Simulation summary

## ruthenium tetroxide (space group C2/c, #15)
HSE06 results
theoretical direct band gap: 3.62 eV
bandgap calculated with spin–orbit coupling (SOC): 3.54 eV

## C18H14BrNO2 (space group P-1, #2)
HSE06 results
theoretical direct band gap: 3.01 eV
bandgap calculated with spin–orbit coupling (SOC): 3.01 eV